{"formula": "CsSrH2F", "sg": "P4/mmm", "xc": "DFT-r2SCAN", "ΔE(VB1–VB2) [eV]": 0.00}
{"formula": "CdCl6KNp", "sg": "No. 163", "xc": "r2SCAN+rVV10 shifted to the HSE06 gap", "optical absorption edge at 1 μm⁻¹ (direct transitions only) [eV]": 3.53, "calculated offset of the absorption onset above the band gap [eV]": 0.11, "optical absorption edge at 10 μm⁻¹ (direct transitions only) [eV]": 4.25, "direct optical absorption coefficient α at λ = 589 nm [per μm]": 0.00, "ideal solar cell efficiency η (thickness L = 0.5 μm, direct absorption) [%]": 0.8}